r2SCAN gives MgAg2In [Fm-3m] a volume of 18.7 Å³ per atom.
HSEsol gives ordered MgTe₀.₈S₀.₂ [I-4m2] a volume of 30.6 Å³ per atom.